Computed values

H_i in Ni2B in Fm-3m was studied in r2SCAN, where its binding energy of a single interstitial H atom equals -0.58 eV, its relaxation volume of one H interstitial equals 2.4 Å^3 and its change in total magnetic moment of the cell on adding one H atom equals 0.00 Bohr magnetons.

Within r²SCAN+rVV10, interstitial H in B2AsP in I-42d is found to have a binding energy of a single interstitial H atom of -2.41 eV and a relaxation volume of one H interstitial of 8.0 Å^3.

Within r2SCAN, H_i in Ni8Pt in I4/mmm (remark: in a cell of 18 atoms) is found to have a binding energy of a single interstitial H atom of -0.20 eV and a relaxation volume of one H interstitial of 2.0 Å^3.

H_i in Sc3Ni6Si2 in Im-3m was studied in r2SCAN, where its binding energy of a single interstitial H atom equals 0.85 eV, its relaxation volume of one H interstitial equals -1.1 Å^3 and its change in total magnetic moment of the cell on adding one H atom equals 0.00 Bohr magnetons.

Within r2SCAN, interstitial H in W2Be3Si in Cmcm is found to have a binding energy of a single interstitial H atom of -1.30 eV, a relaxation volume of one H interstitial of 2.9 Å^3 and a change in total magnetic moment of the cell on adding one H atom of 0.00 Bohr magnetons.

Within r2SCAN, H_i in high-pressure clinoenstatite (MgSiO3) is found to have a binding energy of a single interstitial H atom of -3.02 eV, a relaxation volume of one H interstitial of 3.3 Å^3 and a change in total magnetic moment of the cell on adding one H atom of 1 Bohr magnetons.

Within r2SCAN, interstitial H in antifluorite Mg2Sn in Fm-3m (remark: may include the filling of a band) is found to have a binding energy of a single interstitial H atom of -1.07 eV.

Interstitial H in TaPt3 in Pmmn was studied in r2SCAN, where its binding energy of a single interstitial H atom equals -0.68 eV, its relaxation volume of one H interstitial equals 3.0 Å^3 and its change in total magnetic moment of the cell on adding one H atom equals 0.00 Bohr magnetons.

Within r2SCAN, H_i in Hf4CN3 in Pm-3m is found to have a binding energy of a single interstitial H atom of -1.58 eV, a relaxation volume of one H interstitial of 3.2 Å^3 and a change in total magnetic moment of the cell on adding one H atom of 0.00 Bohr magnetons.

H_i in Hf2WC3 in C2/m was studied in r2SCAN, where its binding energy of a single interstitial H atom equals -1.54 eV, its relaxation volume of one H interstitial equals 4.3 Å^3 and its change in total magnetic moment of the cell on adding one H atom equals 0.00 Bohr magnetons.

Within r2SCAN, H_i in Tc2AlGe3 in Amm2 is found to have a binding energy of a single interstitial H atom of -1.32 eV, a relaxation volume of one H interstitial of 4.6 Å^3 and a change in total magnetic moment of the cell on adding one H atom of 0.00 Bohr magnetons.

H_i in Ta2VC3 in P-3m1 was studied in r2SCAN, where its binding energy of a single interstitial H atom equals -1.28 eV, its relaxation volume of one H interstitial equals 2.6 Å^3 and its change in total magnetic moment of the cell on adding one H atom equals 0.15 Bohr magnetons.

Within r2SCAN, H_i in TiWC2 in R3m (remark: in a cell of 12 atoms) is found to have a binding energy of a single interstitial H atom of -1.41 eV and a relaxation volume of one H interstitial of 3.0 Å^3.

Within r2SCAN, interstitial H in Sn5Te6 in C2/m is found to have a binding energy of a single interstitial H atom of -0.49 eV, a relaxation volume of one H interstitial of 16.3 Å^3 and a change in total magnetic moment of the cell on adding one H atom of 0.00 Bohr magnetons.

Within r2SCAN, H_i in MgZn3Al4B4O16 in Pm is found to have a binding energy of a single interstitial H atom of -3.03 eV, a relaxation volume of one H interstitial of 3.5 Å^3 and a change in total magnetic moment of the cell on adding one H atom of 1 Bohr magnetons.

Within r2SCAN, interstitial H in Sc10RuRhPd6CuHg in P4mm is found to have a binding energy of a single interstitial H atom of 0.55 eV and a relaxation volume of one H interstitial of 2.5 Å^3.

H_i in MnFe2Sn3 in Cmmm was studied in r2SCAN, where its binding energy of a single interstitial H atom equals -0.11 eV, its relaxation volume of one H interstitial equals 0.7 Å^3, its change in total magnetic moment of the cell on adding one H atom equals 0.04 Bohr magnetons and its decrease in total magnetic moment on adding one H atom equals -0.04 Bohr magnetons.

H_i in Ir32ZnAl31 in R3m was studied in r2SCAN, where its binding energy of a single interstitial H atom equals -1.05 eV, its relaxation volume of one H interstitial equals 3.8 Å^3 and its change in total magnetic moment of the cell on adding one H atom equals 0.00 Bohr magnetons.

H_i in LiGaSn in P63mc was studied in r2SCAN (remark: in a cell of 18 atoms), where its binding energy of a single interstitial H atom equals -1.01 eV and its relaxation volume of one H interstitial equals 12.7 Å^3.

H_i in Y3Zr2Pt3 in P63/mcm was studied in r2SCAN, where its binding energy of a single interstitial H atom equals 1.18 eV, its relaxation volume of one H interstitial equals -6.1 Å^3 and its change in total magnetic moment of the cell on adding one H atom equals -2.93 Bohr magnetons.

Within r²SCAN+rVV10, interstitial H in Li2SnTe3 in C2/m is found to have a binding energy of a single interstitial H atom of -0.28 eV, a relaxation volume of one H interstitial of 1.7 Å^3 and a change in total magnetic moment of the cell on adding one H atom of 0.00 Bohr magnetons.

Within r2SCAN, H_i in PtCu3Be4 in Im-3m is found to have a binding energy of a single interstitial H atom of -0.82 eV, a relaxation volume of one H interstitial of 3.2 Å^3 and a change in total magnetic moment of the cell on adding one H atom of 0.00 Bohr magnetons.

Within r2SCAN, H_i in Ti2TaCN2 in I4/mmm is found to have a binding energy of a single interstitial H atom of -2.27 eV, a relaxation volume of one H interstitial of 3.9 Å^3 and a change in total magnetic moment of the cell on adding one H atom of 0.00 Bohr magnetons.

Within r2SCAN, H_i in Nb6SbTe in Pm-3 (remark: in a cell of 8 atoms) is found to have a binding energy of a single interstitial H atom of -0.02 eV and a relaxation volume of one H interstitial of 3.1 Å^3.